Q: What does PET-MAD-S 1.6 (machine-learned potential) give for the (10-11) hexagonal Ag3Te surface in P6_3/mmc (t_film = 10.6 Å)?
A: The surface formation energy is 0.26 J/m2.

Q: What does r2SCAN give for the (110) tetragonal LaRhGe surface in I4_1md (t_film = 4.6 Å)?
A: The surface formation energy is 1.08 J/m2.

Q: What does r2SCAN+rVV10 give for the (101) surface of PtNi5 in P4/mmm (12.5 Å film)?
A: The surface formation energy is 2.48 J/m2.

Task: estimate the HSE06 result for the (100) tetragonal hafnium germanate surface in P4/nbm (t_film = 12.7 Å).
Answer: surface formation energy 0.99 J/m2

Task: estimate the r2SCAN+rVV10 result for the (110) monoclinic CdSbO2Cl surface in P2_1/m (t_film = 6.6 Å).
Answer: surface formation energy 0.56 J/m2

Q: What does r2SCAN+D4 give for the (010) orthorhombic In3B2PAs4 surface in Imm2 (t_film = 7.6 Å) (remark: doubtful: it includes the strain energy of another functional's geometry)?
A: The surface formation energy is 0.63 J/m2.

Q: What does r2SCAN+D3(BJ)-ATM give for the (001) orthorhombic LaRhGe2 surface in Cmcm (t_film = 6.5 Å)?
A: The surface formation energy is 1.29 J/m2.

Task: estimate the MACE-MPA-0 (machine-learned potential) result for the (001) orthorhombic lutetium sesquitelluride surface in Fddd (t_film = 18.9 Å).
Answer: surface formation energy 0.35 J/m2

Task: estimate the HSE06 result for the (100) tetragonal TaNbPd surface in P4/nmm (t_film = 4.9 Å) (remark: doubtful: it includes the strain energy of another functional's geometry).
Answer: surface formation energy 2.60 J/m2

Q: What does PBEsol give for the (100) tetragonal CaPdNiP2 surface in I-4m2 (t_film = 6.0 Å)?
A: The surface formation energy is 1.20 J/m2.

Task: estimate the LDA result for the (001) tetragonal CrNi2 surface in I4/mmm (t_film = 21.3 Å).
Answer: surface formation energy 3.04 J/m2

Q: What does MACE-MPA-0 (machine-learned potential) give for the (11-20) rhombohedral CoCuAl5 surface in R3m (t_film = 4.2 Å)?
A: The surface formation energy is 1.24 J/m2.

Task: estimate the PBEsol result for the (100) surface of Zr3SiN in Cmcm (5.1 Å film).
Answer: surface formation energy 2.41 J/m2

Task: estimate the vdW-DF2 result for the (010) orthorhombic ZrPt6Zn5 surface in Cmmm (t_film = 12.0 Å) (remark: doubtful: it includes the strain energy of another functional's geometry).
Answer: surface formation energy 0.83 J/m2

Q: What does HSEsol give for the (001) surface of Pd8Cu2In in C2/m (11.8 Å film) (remark: doubtful: it includes the strain energy of another functional's geometry)?
A: The surface formation energy is 1.82 J/m2.

Q: What does r2SCAN give for the (11-20) NiAs-type titanium monosulphide surface (t_film = 4.8 Å)?
A: The surface formation energy is 1.22 J/m2.

Task: estimate the HSE06 result for the (110) tetragonal ordered Hf0.5Ti1.5Cu surface in P4mm (t_film = 6.3 Å) (remark: doubtful: it includes the strain energy of another functional's geometry).
Answer: surface formation energy 2.19 J/m2

Task: estimate the HSE06 result for the (11-20) rhombohedral Sc2InS surface in R-3m (t_film = 5.3 Å) (remark: doubtful: it includes the strain energy of another functional's geometry).
Answer: surface formation energy 1.19 J/m2

Q: What does MACE-MPA-0 (machine-learned potential) give for the (110) tetragonal MnCo4Ga5 surface in P4/mmm (t_film = 7.9 Å)?
A: The surface formation energy is 1.43 J/m2.

Task: estimate the SevenNet-l3i5 (machine-learned potential) result for the (110) cubic Rb2AgNiF6 surface in Fm-3m (t_film = 5.9 Å).
Answer: surface formation energy 0.46 J/m2

Task: estimate the BEEF-vdW result for the (11-20) hexagonal Ti4BiN2S surface in P-6m2 (t_film = 6.4 Å) (remark: doubtful: it includes the strain energy of another functional's geometry).
Answer: surface formation energy 1.34 J/m2

Q: What does HISS give for the (0001) rhombohedral InCrO3 surface in R-3 (t_film = 9.4 Å) (remark: doubtful: it includes the strain energy of another functional's geometry)?
A: The surface formation energy is 1.26 J/m2.

Q: What does PBEsol give for the (11-20) hexagonal ScPtNiGa surface in P-6m2 (t_film = 4.1 Å)?
A: The surface formation energy is 1.66 J/m2.

Q: What does r2SCAN+SOC give for the (010) surface of Hf5Ga in Cmmm (19.6 Å film) (remark: doubtful: it includes the strain energy of another functional's geometry)?
A: The surface formation energy is 2.09 J/m2.